Computed values

Crystal, System, Theory, Remark, Result
clean amorphous Al2O3 surface, "Al atom (bonded to 3 Cl, and to 2 O of the surface) of intact adsorbed AlCl3, coverage = 0.90/nm2", HSE06 ΔSCF on r2SCAN+rVV10 geometries, "not checked against measurements; one small patch, and a learned potential made the glass; partly dissociated, with a bond stretched by over 18%; a bond of the surface opens", shift in Al 2p3/2 core ionisation energy relative to aluminum attached to 3 Cl in AlCl3 gas -1.49 eV
AlN(0001) with 0.75 F per top-layer Al atom, "surface Al atom (bonded to F and 3 N; 1.7 Å below the adsorbate-free surface's top heavy atom) beside intact adsorbed HBr, coverage = 1.00/nm2", HSE06 ΔSCF on r2SCAN+rVV10 geometries, "its lab check passed, but had no case like this; the slab has an unscreened polarization field; the slab's own field lowers the top's lines by roughly 0.55 eV against the substrate's; at best metastable, as a reacted form is lower; a bond of the surface opens", Al 2p3/2 relative binding energy (substrate line set to zero) -0.32 eV